{"compound": "Co5Ir2(31-1)", "space_group": "C2/m", "system": "slab: large", "method": "RPBE", "H adsorption energy (RPBE) [eV]": -0.489}
{"compound": "ScZr2N3", "space_group": "Immm", "method": "RPBE", "H adsorption energy (RPBE) [eV]": 0.00}